Lu$_{3}$GaO [Pm$\bar{3}$m, #221] | TM | DOS within ~0.2 eV of E$_{F}$ 0.605 states/eV per atom
Ta$_{2}$Cu$_{3}$ [I4/mmm, #139] | DFT-HSE06 | DOS within ~0.2 eV of E$_{F}$ 0.629 states/eV per atom
indium (In) [Pm$\bar{3}$n, #223] | DFT-r2SCAN | DOS within ~0.2 eV of E$_{F}$ 0.502 states/eV per atom
Zr$_{2}$Au$_{4}$Mg$_{3}$ [C2/m, #12], cell parameters taken from Zr$_{2}$Au$_{4}$Zn$_{3}$ | AM05 | DOS within ~0.2 eV of E$_{F}$ 0.533 states/eV per atom
Fe$_{2}$PdAlC [P4/mmm, #123] | DFT-HSE06 | DOS within ~0.2 eV of E$_{F}$ 0.273 states/eV per atom | spin polarization P close to the Fermi level -54.04 % | largest local magnetic moment (spin contribution) 2.718 μ_B
Ni2CuSn [Fm-3m], -3% biaxial strain in the (111) plane | SG4 | DOS within ~0.2 eV of E$_{F}$ 0.515 states/eV per atom | mean carrier speed at the Fermi energy 6.345 10⁵ m/s | strain energy E$_{s}$ 25.68 meV atom⁻¹ | mean in-plane stress σ$_{∥}$ (positive = tensile) -10.76 GPa
KTlInTiCl$_{6}$ [R3, #146], -1% equibiaxial strain in (11$\bar{2}$0) | DFT-PBEsol | DOS within ~0.2 eV of E$_{F}$ 0.712 states/eV per atom | spin polarization P close to the Fermi level 100 % | largest local magnetic moment (spin contribution) 0.825 μ_B | strain energy E$_{s}$ 0.331 meV atom⁻¹ | mean in-plane stress σ$_{∥}$ (positive = tensile) -0.209 GPa
Mn2B [I4/mcm], +1.5% biaxial strain in the (001) plane | DFT-PBEsol | DOS within ~0.2 eV of E$_{F}$ 0.800 states/eV per atom | strain energy E$_{s}$ 7.030 meV atom⁻¹ | mean in-plane stress σ$_{∥}$ (positive = tensile) 8.940 GPa
WMoRu$_{5}$Ag [Amm2, #38], +2.4% (001) biaxial strain, out-of-plane dimension fixed | DFT-r2SCAN (remark: doubtful: the average over energy may be far from the value at the Fermi level itself, and can even change the other way) | DOS within ~0.2 eV of E$_{F}$ 0.786 states/eV per atom
VCuZn2 [P4/mmm] | DFT (LDA) (remark: not the ground state) | DOS within ~0.2 eV of E$_{F}$ 0.999 states/eV per atom | mean carrier speed at the Fermi energy 2.418 10⁵ m/s | largest local magnetic moment (spin contribution) 0.000 μ_B
Ti$_{2}$Te$_{3}$ [R$\bar{3}$, #148] | AM05 | DOS within ~0.2 eV of E$_{F}$ 0.689 states/eV per atom
CoSn [Pm$\bar{3}$m, #221], cell parameters taken from CoAl | MS2 | DOS within ~0.2 eV of E$_{F}$ 0.809 states/eV per atom | mean carrier speed at the Fermi energy 2.558 10⁵ m/s
TiV3In2C2 [P3m1] | DFT-HSE06 | DOS within ~0.2 eV of E$_{F}$ 0.355 states/eV per atom
La$_{3}$Cu$_{2}$Sn$_{4}$ [C2/m, #12], -1% equibiaxial strain in (100) | DFT-HSE06 | DOS within ~0.2 eV of E$_{F}$ 0.321 states/eV per atom | strain energy E$_{s}$ 2.686 meV atom⁻¹ | mean in-plane stress σ$_{∥}$ (positive = tensile) -1.642 GPa
Zr$_{4}$BN$_{3}$ [Pm$\bar{3}$m, #221], pressure: 6 GPa | DFT-HSE06 | DOS within ~0.2 eV of E$_{F}$ 0.267 states/eV per atom
Ta$_{3}$TeSe$_{5}$ [Cm, #8] | rVV10 (remark: doubtful) | DOS within ~0.2 eV of E$_{F}$ 0.410 states/eV per atom